Computed values

| compound | symmetry | case | functional | remark | result |
|---|---|---|---|---|---|
| Al3IrFe2 | #123 | - | DFT (r2SCAN) | - | density of states within about 0.2 eV of the Fermi energy 0.637 states/eV per atom; spin polarisation in the vicinity of the Fermi level -70.78 %; maximum spin magnetic moment on a single atom 0.743 Bohr magnetons |
| Nb2RhAl3 | P63/mmc | - | PET-MAD-S 1.6 (machine-learned potential) | - | C44 107.0 GPa; Poisson's ratio (Voigt–Reuss–Hill average) 0.241; longitudinal wave velocity of the polycrystalline aggregate 6.725 km/s; transverse elastic wave velocity in the polycrystal 3.929 km/s; θ_D from the mean sound velocity 521.8 K |
| PtSnGe | #216 | (110) slab, 4.4 Å film | hybrid DFT (HSE06) | doubtful: it includes the strain energy of another functional's geometry | γ_surf 0.8 J/m2 |
| scandium tantalate (ScTaO4) | #10 | nanosheet, 3 layers | DFT (LDA) | - | calculated minimum direct band gap 3.530 eV |
| InAg3Sc3Se8 | #166 | - | DFT (r2SCAN) | - | lattice parameter a 7.821 Å; unit-cell parameter c 19.59 Å |
| perovskite RuYO3 | - | (001) slab, 10.2 Å film | hybrid DFT (HSE06) | doubtful: a missing or small moment may come from starting with too little spin, or none | electron affinity χ 3.9 eV |
| Al9CuNiPt4 | #8 | neutral Al monovacancy (V_Al) (site 1 of 9), 45-atom cell, from the pure elements | vdW-DF2 | doubtful: it includes the strain energy of another functional's geometry | ΔE_f 0.1 eV |
| TiBa6O8 | #225 | - | HSE06+BSE | - | n(589 nm) with excitonic effects 2.103 |
| AlCuRhTi | #216 | Zn at the Al position (Zn_Al), 1 in 8 | OFR2 | - | density of states within about 0.4 eV of the Fermi energy 0.692 states/eV per atom |
| Zr3VN4 | R-3m | Bi substituting for V, 1 in 4 | DFT (PBEsol) | - | lattice parameter a 3.207 Å; unit-cell parameter c 30.98 Å; average distance from the dopant site to its 6 nearest neighbors 2.328 Å; lattice volume change on a per-atom basis 4.996 % |
| Sn2GaAu2 | #36 | (010) slab, 6.5 Å film | PET-OMat-S (machine-learned potential) | - | γ_surf 0.5 J/m2 |
| L10 FeNi | P4/mmm | (110) surface, 5.2 Å film | DFT (PBEsol) | - | density of states within about 0.2 eV of the Fermi energy 1.010 states/eV per atom; spin polarisation in the vicinity of the Fermi level -61.77 %; maximum spin magnetic moment on a single atom 2.919 Bohr magnetons |
| rhodium (Rh) | #225 | substitutional Co (Co_Rh), 1 in 27 | HISS | - | density of states within about 0.4 eV of the Fermi energy 0.527 states/eV per atom; spin polarisation in the vicinity of the Fermi level 16.26 %; total magnetization of the cell 6.371 Bohr magnetons; maximum spin magnetic moment on a single atom 2.471 Bohr magnetons |
| RuCrNb2 | #123 | (110) slab, 6.6 Å film | WC | - | vacuum work function 4.2 eV |
| AlSiP3 | Pnma | (001) surface, 12.1 Å film | DFT (r2SCAN) | - | valence band maximum below the vacuum level 5.3 eV |
| PdPt5V4 | #123 | Ir at the Pt position (Ir_Pt) (site 3 of 3), 20% Ir | mBEEF | - | density of states within about 0.4 eV of the Fermi energy 0.745 states/eV per atom |
| AlV5 | #65 | (100) slab, 6.4 Å film | r²SCAN+D3(BJ)-ATM | - | density of states within about 0.2 eV of the Fermi energy 1.162 states/eV per atom |
| Co4B3 | #15 | neutral B monovacancy (V_B) (10-fold site), 42-atom cell | r²SCAN+rVV10 | - | density of states within about 0.4 eV of the Fermi energy 0.654 states/eV per atom; spin polarisation in the vicinity of the Fermi level -46.15 %; total magnetization of the cell 24.3 Bohr magnetons; maximum spin magnetic moment on a single atom 1.325 Bohr magnetons |
| ZnCdTe2 | #160 | neutral native Te interstitial (Te_i), under -3% of biaxial strain in the (0001) plane ({111} on the underlying cubic axes), 28-atom cell, from the pure elements | DFT (LDA) | doubtful: it includes the strain energy of another functional's geometry | ΔE_f 1.8 eV |
| Ba2SH2 | P-3m1 | (10-11) surface, 10.2 Å film | DFT (r2SCAN) | - | electron affinity χ 0.5 eV |
| Ni3Co | #44 | - | DFT (PBEsol) | without LO-TO splitting | highest Γ-point phonon frequency 309 1/cm |
| rhombohedral BiAlO3 | R3c | - | r²SCAN+rVV10 | - | calculated largest spacing between adjacent energy levels near the Fermi level 3.375 eV; calculated highest occupied to lowest unoccupied eigenvalue gap 3.375 eV |
| PtPdGe | #186 | As at the Ge position (As_Ge), 1 in 12 | r²SCAN+D3(BJ) | - | density of states within about 0.4 eV of the Fermi energy 0.329 states/eV per atom |
| Zn2Li2Rb2TeS3 | #5 | - | DFT (r2SCAN) | - | CBM effective mass 0.26 mₑ |